Computed values

Ta solute at the Σ5(210)[001] STGB in fcc Cu, 0.86 nm² per solute atom
functional: r2SCAN meta-GGA
remark: not checked against measurements
segregation energy to the free surface, referenced to a substitutional solute in bulk Cu, most favourable site on either fracture surface (negative favours segregation): -0.45 eV